First-principles data

Q: What does r2SCAN+rVV10 give for PbCs2ClI5 in I4mm?
A: The formation energy is -1.32 eV/atom.

Task: estimate the PBEsol result for In3BAs4 in Pmm2.
Answer: lowest optical phonon frequency at Γ (imaginary shown as negative) 41.06 cm-1

Q: What does r2SCAN give for Zn2NbMg in Fm-3m?
A: The formation energy is 0.11 eV/atom.

Q: What does PBEsol give for LuMoO4Br in P-1?
A: The lowest optical phonon frequency at Γ (imaginary shown as negative) is 46.25 cm-1.

Task: estimate the vdW-DF-cx result for PtWZr6 in I4/mmm (P = 4.5 GPa).
Answer: average DOS within approximately ±0.2 eV of the Fermi level 1.045 states/eV per atom

Q: What does vdW-DF2 give for AlAuTe2 in I-42d?
A: The formation energy is -0.38 eV/atom.

Q: What does SevenNet-0 (machine-learned potential) give for ZrPtPdMg in F-43m?
A: The isotropic shear modulus μ (Hill approximation) is 9.87 GPa, the aggregate Young's modulus Y (VRH) is 28.88 GPa, the elastic stiffness coefficient c11 is 134.9 GPa, the elastic stiffness coefficient c12 is 132.8 GPa, the elastic stiffness coefficient c44 is 27.95 GPa and the polycrystalline Poisson's ratio ν (Hill average) is 0.464.

Q: What does LDA give for BiAlSe in P2_1/m (under uniaxial strain of +2.4% in the [010] direction)?
A: The theoretical band gap is 0.78 eV.

Q: What does PBEsol give for AuV2C in R-3m?
A: The average DOS within approximately ±0.2 eV of the Fermi level is 0.583 states/eV per atom, the Fermi-surface average of vF is 3.541 10⁵ m/s, the isotropic shear modulus μ (Hill approximation) is 108.2 GPa, the aggregate Young's modulus Y (VRH) is 277.7 GPa, the elastic stiffness coefficient c11 is 373.4 GPa and the elastic stiffness coefficient c12 is 122.2 GPa.

Task: estimate the HSE06 result for Ba3CaTe4 in Cmmm.
Answer: theoretical band gap 2.26 eV

Q: What does optB88-vdW give for ZnRhV in P4/nmm?
A: The V/N is 13.7 Å³/atom.

Q: What does PBEsol give for IrAgRb2Cl6 in P-3m1?
A: The bulk modulus K is 13 GPa.